r2SCAN run on RbTl(SO4)2 (space group R32, #155) finished: percentage change in lattice constant a for a volume change of 1% = 0.14, linear strain along c (%) per 1% increase in volume = 0.72
r2SCAN run on EuDy2S4 (space group Pnma, #62) finished: percentage change in lattice constant a for a volume change of 1% = 0.54, Δb/b (%) per 1% ΔV/V = 0.21, linear strain along c (%) per 1% increase in volume = 0.24
r2SCAN run on Mg3ZnO4 (space group R-3m, #166) finished: percentage change in lattice constant a for a volume change of 1% = 0.34, linear strain along c (%) per 1% increase in volume = 0.33
r2SCAN run on YScO2(O2) (space group Cm, #8) finished: percentage change in lattice constant a for a volume change of 1% = 0.29, Δb/b (%) per 1% ΔV/V = 0.32, linear strain along c (%) per 1% increase in volume = 0.38
r2SCAN run on MgZn7O8 (space group Cm) finished: percentage change in lattice constant a for a volume change of 1% = 0.35, Δb/b (%) per 1% ΔV/V = 0.33, linear strain along c (%) per 1% increase in volume = 0.33
r2SCAN run on Ca4Bi6O13 (space group Amm2) finished: percentage change in lattice constant a for a volume change of 1% = 0.23, Δb/b (%) per 1% ΔV/V = 0.52, linear strain along c (%) per 1% increase in volume = 0.25
r2SCAN+rVV10 run on In2SnSe (space group I-42d, #122) finished: percentage change in lattice constant a for a volume change of 1% = 0.35, linear strain along c (%) per 1% increase in volume = 0.30
r2SCAN run on Ba3ZnNb2O9 (space group P-3m1) finished: percentage change in lattice constant a for a volume change of 1% = 0.34, linear strain along c (%) per 1% increase in volume = 0.33
r2SCAN+U run on BaLuCuFeO5 (space group P4mm, #99) finished: percentage change in lattice constant a for a volume change of 1% = 0.09, linear strain along c (%) per 1% increase in volume = 0.82
r2SCAN run on TiPtGa (space group P6_3/mmc, #194) finished: percentage change in lattice constant a for a volume change of 1% = 0.18, linear strain along c (%) per 1% increase in volume = 0.64
r2SCAN run on HfTiO4 (space group P2/c) finished: percentage change in lattice constant a for a volume change of 1% = 0.13, Δb/b (%) per 1% ΔV/V = 0.75, linear strain along c (%) per 1% increase in volume = 0.08
r2SCAN run on CaFe2O4-type BaLa2O4 finished: percentage change in lattice constant a for a volume change of 1% = 0.58, Δb/b (%) per 1% ΔV/V = 0.07, linear strain along c (%) per 1% increase in volume = 0.34